First-principles data

CdHg$_2$ZnS$_4$ (space group P3m1) by DFT-PBEsol → polycrystalline shear modulus in the Voigt-Reuss-Hill approximation 18.51 GPa, E$_{VRH}$ 50.57 GPa, C11 84.75 GPa, C12 51.09 GPa, C13 46.44 GPa, C33 112.4 GPa
TlMgBiI6 (space group P312) by optB88-vdW → polycrystalline shear modulus in the Voigt-Reuss-Hill approximation 5.09 GPa, E$_{VRH}$ 14.19 GPa, C11 33.63 GPa, C12 21.96 GPa, C13 16.65 GPa
Zr$_2$CrAu (space group P4/mmm), using the Zr$_2$MoAu cell parameters by MACE-MPA-0 (machine-learned potential) → polycrystalline shear modulus in the Voigt-Reuss-Hill approximation 25.28 GPa, E$_{VRH}$ 68.78 GPa, C11 120.6 GPa, C12 68.32 GPa, C13 70.37 GPa, C33 89.72 GPa
Zr$_2$ScNi$_3$ (space group Immm) by MACE-MPA-0 (machine-learned potential) → polycrystalline shear modulus in the Voigt-Reuss-Hill approximation 30.74 GPa, E$_{VRH}$ 84.19 GPa, Poisson's ratio ν$_H$ in the Hill approximation 0.369, longitudinal wave speed c$_L$ in a polycrystal 4.686 km s⁻¹, v$_t$ (polycrystal) 2.132 km s⁻¹, θ$_D$ from elastic constants 281.0 K
Ni$_2$MnFe (space group Pmm2) by MACE-MPA-0 (machine-learned potential) → polycrystalline shear modulus in the Voigt-Reuss-Hill approximation 92.10 GPa, E$_{VRH}$ 230.2 GPa, frequency of the highest optical mode at Γ in the computed cell 268.8 cm^-1, energy relative to the Pmmm ordering -3.336 meV atom⁻¹, Poisson's ratio ν$_H$ in the Hill approximation 0.250, longitudinal wave speed c$_L$ in a polycrystal 5.819 km s⁻¹
CoRuAl (space group P3m1), on the lattice of CoAgAl by DFT (r2SCAN) (remark: doubtful) → polycrystalline shear modulus in the Voigt-Reuss-Hill approximation 72.92 GPa, E$_{VRH}$ 179.7 GPa, C11 234.9 GPa, C12 77.48 GPa, C13 45.24 GPa, C33 206.7 GPa
In2Al4As3Sb3 (space group P3m1) by vdW-DF2 → polycrystalline shear modulus in the Voigt-Reuss-Hill approximation 24.71 GPa, E$_{VRH}$ 61.65 GPa, C11 76.10 GPa, C12 24.90 GPa, C13 19.51 GPa, C33 86.03 GPa
Cu$_2$NiSn$_3$ (space group Cmmm) by PET-OMat-S (machine-learned potential) → polycrystalline shear modulus in the Voigt-Reuss-Hill approximation 29.31 GPa, E$_{VRH}$ 79.36 GPa, Poisson's ratio ν$_H$ in the Hill approximation 0.354, longitudinal wave speed c$_L$ in a polycrystal 4.030 km s⁻¹, v$_t$ (polycrystal) 1.917 km s⁻¹, θ$_D$ from elastic constants 241.4 K
TiIrRhIn (space group I-4m2) by PET-MAD-S 1.6 (machine-learned potential) → polycrystalline shear modulus in the Voigt-Reuss-Hill approximation 80.43 GPa, E$_{VRH}$ 212.5 GPa, C11 267.0 GPa, C12 145.9 GPa, C13 167.0 GPa, C33 298.8 GPa
InAsS$_2$ (space group C2/m) by PET-OMat-S (machine-learned potential) → polycrystalline shear modulus in the Voigt-Reuss-Hill approximation 15.66 GPa, E$_{VRH}$ 40.37 GPa, Poisson's ratio ν$_H$ in the Hill approximation 0.289, longitudinal wave speed c$_L$ in a polycrystal 3.630 km s⁻¹, v$_t$ (polycrystal) 1.977 km s⁻¹, θ$_D$ from elastic constants 220.8 K
Sc$_4$Ag$_2$CuAl (space group R-3m) by hybrid DFT (HSE06) (remark: doubtful: differences from other cells or methods may come from unequal k-meshes, smearings or other settings) → polycrystalline shear modulus in the Voigt-Reuss-Hill approximation 41.42 GPa, E$_{VRH}$ 106.9 GPa, C11 150.1 GPa, C12 61.55 GPa, C13 43.68 GPa, C33 164.7 GPa
NiAg$_6$Al (space group P4/mmm) by MACE-MPA-0 (machine-learned potential) → polycrystalline shear modulus in the Voigt-Reuss-Hill approximation 28.11 GPa, E$_{VRH}$ 76.46 GPa, C11 108.4 GPa, C12 83.50 GPa, C13 81.34 GPa, C33 111.5 GPa
Sc$_4$InAl$_2$N$_7$ (space group R-3m) by SevenNet-0+D3(BJ) (machine-learned potential) → polycrystalline shear modulus in the Voigt-Reuss-Hill approximation 110.2 GPa, E$_{VRH}$ 286.9 GPa, C11 386.0 GPa, C12 196.4 GPa, C13 147.0 GPa, C33 421.1 GPa
TiNbAl$_6$ (space group Cmmm) by PET-OMAD-S (machine-learned potential) → polycrystalline shear modulus in the Voigt-Reuss-Hill approximation 87.26 GPa, E$_{VRH}$ 206.3 GPa, Poisson's ratio ν$_H$ in the Hill approximation 0.182, longitudinal wave speed c$_L$ in a polycrystal 7.472 km s⁻¹, v$_t$ (polycrystal) 4.659 km s⁻¹, θ$_D$ from elastic constants 611.3 K
Ti$_4$AuZn$_3$ (space group P4/mmm) by SevenNet-l3i5 (machine-learned potential) → polycrystalline shear modulus in the Voigt-Reuss-Hill approximation 35.57 GPa, E$_{VRH}$ 97.41 GPa, C11 146.3 GPa, C12 100.2 GPa, C13 120.0 GPa, C33 154.4 GPa
Sn3GePb10 (space group R3m) by PET-MAD-S 1.6 (machine-learned potential) → polycrystalline shear modulus in the Voigt-Reuss-Hill approximation 12.77 GPa, E$_{VRH}$ 34.15 GPa, C11 55.14 GPa, C12 26.99 GPa, C13 23.16 GPa, C33 58.26 GPa